Compound & Space group & System & Functional & Result \\
\hline
V8Ir & I4/mmm & (110) surface, 18.8 Å film & DFT (r2SCAN) & ⟨d$_{NN}$⟩ 2.542 angstrom; separation of the film's two opposite outermost atomic planes 16.87 angstrom; minimum distance between any two atoms 2.514 angstrom \\
orthorhombic HHgOF & Pmn2$_1$, no. 31 & - & SCAN & CBM effective mass 0.33 m_e \\